Calculated properties

Rb₂N₃I (P4/mbm, #127), point defect Br_I, site fraction 1/8 | GGA-PBEsol | calculated largest energy gap near the Fermi level 4.066 eV | calculated HOMO-LUMO energy gap ΔEHL 4.066 eV